Simulation summary

low-cristobalite SiO2 (101) facet terminated by single silanols at 4.9/nm², surface O atom (bonded to Si, and to Sn of the adsorbate; level with the adsorbate-free surface's top heavy atom) beside reacted Sn(iPr)(NMe2)3 (turned into C9H27N3Sn (with H2 from the slab, on O)), areal coverage of 0.61 per square nanometer by r2SCAN+rVV10 (remark: other products may be lower) => bond length O-Si 1.59 Å, bond length O-Sn (to the adsorbate) 2.05 Å